We ran HSE06 at r2SCAN's lattice on Mg on Si's site next to Ti on Si's site in 4H-SiC (space group P63mc) (4H polytype, charge 0, C1 symmetry) (remark: the ground state's spin is unsure) and found that its interatomic distance d_Mg–C from the defect Mg, averaged over 4 adjacent C atoms is 2.109 angstrom.